At the r2SCAN+rVV10 level, the band of the Si-O stretch of O bonded to Hf and Si (mixed with the bend of OH bonded to Hf and Si; the higher in wavenumber of 2 such; one mode per cell) at the reacting site after the step O-H* + O-Hf(OH)3* → (O)2Hf(OH)2* + H2O (earlier: HfCl4 binds at O-H and loses Cl as HCl, then H2O replaces the grafted group's Cl with OH, releasing HCl (three times)) on amorphous SiO2 with 4.1 OH per nm² (1.5 nm² cell) (remark: such values missed their lab check in r2SCAN+rVV10; one small patch, and a learned potential made the glass; the product may have lower forms) shows a harmonic vibrational frequency of 1077 cm^-1 and a ν̃_harm with H replaced by ²H of 1066 cm^-1.